Computed values

Formula, System, Theory, Remark, Result
Co + Hf system (two neutral atoms in free space), "zero of energy at infinitely separated atoms, lowest electronic state obtained", scalar-relativistic MP2, "not checked against measurements; lacks spin-orbit coupling, which matters here; less sure, as one determinant describes the pair poorly; far from CCSD(T), as second order isn't enough", pair interaction energy at an interatomic distance of 1.2 Å 35.54 eV; pair interaction energy at an interatomic distance of 1.8 Å -5.776 eV; pair interaction energy at an interatomic distance of 2 Å -6.731 eV
Ne + K system (two neutral atoms in free space), "zero of energy at infinitely separated atoms, lowest electronic state obtained", scalar-relativistic PBE0, not checked against measurements, pair interaction energy at an interatomic distance of 0.125 Å 9670.5 eV; pair interaction energy at an interatomic distance of 0.15 Å 7104.4 eV; pair interaction energy at an interatomic distance of 0.2 Å 4146.2 eV; pair interaction energy at an interatomic distance of 0.25 Å 2601.5 eV; pair interaction energy at an interatomic distance of 0.3 Å 1739.0 eV; pair interaction energy at an interatomic distance of 0.35 Å 1230.4 eV